formula, space group, case, functional, perpendicular strain ε⊥ along the (001) normal [%]
chalcopyrite zinc tin phosphide, -, under biaxial strain of +1% in the (001) plane, GGA-PBEsol, -0.995
TiGeO4, I-4m2, -1% biaxial strain in the (001) plane, HSE, 1.183